Simulation summary

Task: estimate the r2SCAN result for BaAg₂SnS₄ (I222).
Answer: ρ 4.90 g/cm3, decomposition energy (negative if stable) -44 meV/atom and energy of cohesion 3.79 eV per atom
Experimentally, it has a density of 5.022 g/cm³ (orthorhombic, X-ray density).

Q: What does r2SCAN+rVV10 give for BaSe₃ (barium triselenide) (Aea2)?
A: The ρ is 4.92 g/cm3, the decomposition energy (negative if stable) is 63 meV/atom and the energy of cohesion is 3.79 eV per atom.
Experimentally, BaSe3 (BaS3 type, P-421m) has a density of 5.52 g/cm³ (X-ray powder diffraction).

Q: What does r2SCAN give for Ho₂Ni₂Sn (P4/mbm)?
A: The ρ is 9.79 g/cm3, the decomposition energy (negative if stable) is 19 meV/atom and the Fermi-level density of states is 0.54 per eV per atom.

Task: estimate the r2SCAN result for YMoN2 (Pnma).
Answer: ρ 7.36 g/cm3, decomposition energy (negative if stable) -57 meV/atom, energy of cohesion 6.14 eV per atom and Fermi-level density of states 0.08 per eV per atom